According to r²SCAN+rVV10//rev-vdW-DF2, an adlayer of cod on Al/Cu-terminated θ-CuAl2(101) (1.88 nm² cell, cod: 1,5-cyclooctadiene) (remark: not checked against measurements; lies above a mixture of thinner and denser layers in rev-vdW-DF2) has a mean adsorption energy per adsorbate (negative if bound) (1.1 per nm²) of -0.78 eV and a mean adsorption energy per adsorbate (negative if bound) (2.7 per nm²) of -0.82 eV.